Simulation summary

An In atom (bonded to 6 O; 3.59 Å from the defect) at an O vacancy (charge 0; the missing O was bonded to 2 Ga and 1 Zn; nearest metals Ga at 1.4 Å, Ga at 1.5 Å, Zn at 2.8 Å, In at 2.9 Å and In at 3.4 Å) in amorphous-phase InGaZnO4 was studied in HSE06 on r2SCAN geometries (remark: such values missed their lab check, which had only other elements; a learned potential made the glass; includes a lasting rearrangement of the glass; the sign means little, as η is near 1), where its ¹¹⁵In quadrupole coupling C_Q (eQV_zz/h) equals 182 MHz.